Computed values

- amorphous InGaZnO₄ with a low mass density of 4.75 g cm⁻³, Zn atom (bonded to 4 O; 3.59 Å from the defect) at an O vacancy holding one H (charge -1; as H on metal; the missing O was bonded to 2 In and 1 Zn; nearest metals In at 2.1 Å, In at 2.1 Å, Zn at 2.2 Å, Zn at 2.7 Å and Zn at 3.6 Å): r2SCAN (remark: such values missed their lab check; a learned potential made the glass; metals trap two of the electrons, and in HSE06 such forms are almost never as stable as charge +1) quadrupole coupling C_Q of ⁶⁷Zn 11.5 MHz, field-gradient asymmetry η 0.53
- a-In–Ga–Zn–O with cation ratio In:Ga:Zn = 1:3:6, Zn atom (bonded to 4 O; 3.63 Å from the defect) at interstitial H (charge -1; as H on metal; nearest metals Ga at 1.6 Å, Ga at 2.3 Å, Zn at 2.6 Å, Zn at 3.1 Å and Zn at 3.3 Å): LAK on r2SCAN geometries (remark: such values missed their lab check; a learned potential made the glass; usually not the lowest form at this charge) quadrupole coupling C_Q of ⁶⁷Zn -16.9 MHz
- a-In–Ga–Zn–O with cation ratio In:Ga:Zn = 1:1:4, Zn atom (neighbours O at 1.97, 2.01 and 2.02 Å; H at 1.62 Å; nearest metal Zn at 2.82 Å; 1.62 Å from the defect) at an O vacancy holding two H (charge 0; as two H on metals; the missing O was bonded to 1 In and 3 Zn; nearest metals Zn at 1.9 Å, Zn at 2.1 Å, Zn at 2.3 Å, In at 2.6 Å and Zn at 3.1 Å): HSE06 on r2SCAN geometries (remark: such values missed their lab check; a learned potential made the glass; the sign means little, as η is near 1) quadrupole coupling C_Q of ⁶⁷Zn 10.7 MHz, field-gradient asymmetry η 0.96